DFT results

(100) Nb<sub>6</sub>PdW surface (space group I4/mmm), 9.2-Å-thick slab by HSE06 (remark: doubtful: it includes the strain energy of another functional's geometry) => surface energy 2.47 J/m²
(100) ordered Ga<sub>0.6</sub>Al<sub>0.4</sub>P surface (space group C2), 8.6-Å-thick slab by r²SCAN => surface energy 1.46 J/m²